DFT results

Q: What does hybrid DFT (HSE06) give for a Si vacancy near the interface of SiO2 on the (0001) and (000-1) faces of 4H-SiC (0.7 Å into the 4H-SiC from interface 1, the Si face, (0001), of 4H-SiC against SiO2, at a site bonded to 3 C + 1 O) (remark: one site in one model; the defect moves or rebonds away from this site; includes a wider rearrangement of the stack; this method missed its lab check; includes rebonding)?
A: The vertical level above valence band of 4H-SiC (charge +2 to +1) is 1.93 eV, the relaxation energy after the vertical transition (charge +2 to +1) is 0.76 eV, the vertical level above valence band of 4H-SiC (charge +1 to +2) is -0.04 eV, the relaxation energy after the vertical transition (charge +1 to +2) is 1.22 eV and the mass-weighted displacement ΔQ between the charge states (+2/+1) is 12.2 amu^½ Å.